reaction Ru(C6H6)(tmm)* → Ru(cyclo[CCHCHCHCHCH])(tmm)* + H* on Ru(0001), tmm: trimethylenemethane
functional: r2SCAN+rVV10//rev-vdW-DF2
remark: the same calculation in rev-vdW-DF2 missed its lab check
forward barrier Ea,fwd, referenced to the adsorbed reactant: 0.69 eV
ETS relative to the gas-phase reactant: -1.40 eV

Al–Br bond cleavage in adsorbed AlBr on Mo(111), leaving Al* and Br*
functional: rev-vdW-DF2
remark: this method missed its lab check
forward barrier Ea,fwd, referenced to the adsorbed reactant: 0.07 eV
ETS relative to the gas-phase reactant: -3.57 eV